| crystal | space group | functional | direct optical absorption onset E_onset at 1 μm⁻¹ [eV] | calculated E_onset − Eg [eV] | direct optical absorption onset E_onset at 10 μm⁻¹ [eV] | α at 589 nm (direct transitions only) [per μm] | limiting efficiency of a 0.5-micrometre-thick solar cell based on the direct absorption spectrum [%] |
|---|---|---|---|---|---|---|---|
| RbTl(HF2)2 | I422 | r2SCAN shifted to the HSE06 gap with spin–orbit coupling | 6.04 | 0.30 | 6.14 | 0.00 | 0.0 |
| lead(II) oxide | No. 31 | r2SCAN+rVV10 shifted to the HSE06 gap | 2.87 | 0.29 | 3.21 | 0.00 | 5.5 |
| CaYAl3O7 | Cmm2 | r2SCAN shifted to the HSE06 gap | 6.21 | 0.27 | 7.00 | 0.00 | 0.0 |
| CH3EuO7S | P41 | r2SCAN+rVV10 shifted to the HSE06 gap | 2.84 | 0.01 | 2.85 | 0.00 | 6.6 |